{"compound": "RuMnO4", "space_group": "I41md", "method": "r²SCANh", "volume [Å³/atom]": 9.8}